Computed values

r2SCAN with HSE06 band edges predicts that Zr_La in monoclinic La4Al2O9 (P2_1/c, #14) (crystallographic site 4e, x/a = 0.47, y/b = 0.58, z/c = 0.19) has a no. of unpaired e⁻ (charge +1) of 0.00, a no. of unpaired e⁻ (charge 0) of 1 and a no. of unpaired e⁻ (charge -1) of 0.00.
r2SCAN with HSE06 band edges gives Li on Mg's site in Li2Mg2(SO4)3 (Pbcn) (remark: further charges may be stable) a no. of unpaired e⁻ (charge 0) of 1 and a no. of unpaired e⁻ (charge -1) of 0.00.
r2SCAN with HSE06 band edges gives Mg_Tl in rhombohedral KTlO2 (R-3m, #166) (remark: further charges may be stable) a no. of unpaired e⁻ (charge +1) of 0.00, a no. of unpaired e⁻ (charge 0) of 1 and a no. of unpaired e⁻ (charge -1) of 0.00.
r2SCAN+rVV10 with HSE06 band edges predicts that N_S in trigonal Mg2Al2S5 (P-3m1, #164) (Wyckoff position 2d (1/3, 2/3, 0.39)) (remark: further charges may be stable) has a no. of unpaired e⁻ (charge 0) of 1 and a no. of unpaired e⁻ (charge -1) of 0.00.
r2SCAN with HSE06 band edges gives Cl_O in orthorhombic Cs3IO5 (Cmcm, #63) (8g site at (0.19, 0.75, 0.25)) a no. of unpaired e⁻ (charge +1) of 0.00, a no. of unpaired e⁻ (charge 0) of 1 and a no. of unpaired e⁻ (charge -1) of 0.00.
r2SCAN+rVV10 with HSE06 band edges predicts that Te_Al in tetragonal AgAlTe2 (I-42d, #122) has a no. of unpaired e⁻ (charge +1) of 0.00, a no. of unpaired e⁻ (charge 0) of 1, a no. of unpaired e⁻ (charge -1) of 0.00, a no. of unpaired e⁻ (charge -2) of 1 and a no. of unpaired e⁻ (charge -3) of 0.00.
r2SCAN with HSE06 band edges gives the vanadium self-interstitial in ε-Ag2V4O11 (C2/m, #12) (remark: further charges may be stable) a no. of unpaired e⁻ (charge +5) of 0.00, a no. of unpaired e⁻ (charge +4) of 1 and a no. of unpaired e⁻ (charge +3) of 0.00.
r2SCAN+rVV10 with HSE06 band edges predicts that As vacancy in Ca6Bi2AsP (P21/c) has a no. of unpaired e⁻ (charge +2) of 1 and a no. of unpaired e⁻ (charge +1) of 0.00.
r2SCAN with HSE06 band edges predicts that Ti on Nb's site in fergusonite LuNbO4 (C2/c) has a no. of unpaired e⁻ (charge +1) of 0.00, a no. of unpaired e⁻ (charge 0) of 1 and a no. of unpaired e⁻ (charge -1) of 0.00.
r2SCAN+rVV10 with HSE06 band edges gives P_Se in monoclinic GeAsSe (C2/m, #12) a no. of unpaired e⁻ (charge 0) of 1 and a no. of unpaired e⁻ (charge -1) of 0.00.
r2SCAN+rVV10 with HSE06 band edges predicts that S_Mo in 2H-MoSeS (P6_3mc, #186) (remark: further charges may be stable) has a no. of unpaired e⁻ (charge 0) of 0.00, a no. of unpaired e⁻ (charge -1) of 1 and a no. of unpaired e⁻ (charge -2) of 0.00.
r2SCAN with HSE06 band edges gives V_As in orthorhombic NaW2O5(AsO4) (P2_12_12_1, #19) (remark: further charges may be stable) a no. of unpaired e⁻ (charge +1) of 0.00, a no. of unpaired e⁻ (charge 0) of 1, a no. of unpaired e⁻ (charge -1) of 2 and a no. of unpaired e⁻ (charge -5) of 0.00.
r2SCAN+rVV10 with HSE06 band edges predicts that Te_i in chalcopyrite CuGaTe2 (I-42d, #122) has a no. of unpaired e⁻ (charge +1) of 1, a no. of unpaired e⁻ (charge 0) of 0.00 and a no. of unpaired e⁻ (charge -1) of 1.
r2SCAN+rVV10 with HSE06 band edges predicts that Cd vacancy in zinc-blende CdSe (F-43m) has a no. of unpaired e⁻ (charge -1) of 1 and a no. of unpaired e⁻ (charge -2) of 0.00.
r2SCAN with HSE06 band edges predicts that V_S in trigonal Y2O2S (remark: further charges may be stable) has a no. of unpaired e⁻ (charge +2) of 0.00, a no. of unpaired e⁻ (charge +1) of 1 and a no. of unpaired e⁻ (charge 0) of 0.00.
r2SCAN+rVV10 with HSE06 band edges gives V_Se in orthorhombic Si2Se (Cmcm, #63) a no. of unpaired e⁻ (charge 0) of 0.00 and a no. of unpaired e⁻ (charge -1) of 1.
r2SCAN with HSE06 band edges gives N_S in monoclinic Bi3In5S12 (C2/m, #12) (on the 4i (0.19, 0, 0.35) site) (remark: further charges may be stable) a no. of unpaired e⁻ (charge +3) of 0.00, a no. of unpaired e⁻ (charge +2) of 1 and a no. of unpaired e⁻ (charge -1) of 0.00.
r2SCAN+rVV10 with HSE06 band edges predicts that F_S in monoclinic Mg3Se2S (Cc, #9) has a no. of unpaired e⁻ (charge +1) of 0.00, a no. of unpaired e⁻ (charge 0) of 1 and a no. of unpaired e⁻ (charge -1) of 0.00.
r2SCAN with HSE06 band edges predicts that Li_Ca in aragonite CaCO3 (remark: further charges may be stable) has a no. of unpaired e⁻ (charge 0) of 1 and a no. of unpaired e⁻ (charge -1) of 0.00.
r2SCAN+rVV10 with HSE06 band edges predicts that Sb_Te in hexagonal BaTe (P6_3/mmc, #194) has a no. of unpaired e⁻ (charge +1) of 0.00, a no. of unpaired e⁻ (charge 0) of 1 and a no. of unpaired e⁻ (charge -1) of 0.00.
r2SCAN with HSE06 band edges predicts that Cl_O in akimotoite (MgSiO3) (remark: further charges may be stable) has a no. of unpaired e⁻ (charge +1) of 0.00 and a no. of unpaired e⁻ (charge 0) of 1.
r2SCAN with HSE06 band edges predicts that Si_Al in tetragonal Cu2AlBS4 (I-4, #82) has a no. of unpaired e⁻ (charge +1) of 0.00, a no. of unpaired e⁻ (charge 0) of 1 and a no. of unpaired e⁻ (charge -1) of 0.00.
r2SCAN with HSE06 band edges predicts that O_F in orthorhombic Ba3Al2F12 (Pnnm, #58) (4f site at (0, 0.5, 0.37)) has a no. of unpaired e⁻ (charge +1) of 0.00, a no. of unpaired e⁻ (charge 0) of 1 and a no. of unpaired e⁻ (charge -1) of 0.00.
r2SCAN with HSE06 band edges predicts that Yb on Ca's site in CaZn2As2 (P-3m1) has a no. of unpaired e⁻ (charge +1) of 1 and a no. of unpaired e⁻ (charge 0) of 0.00.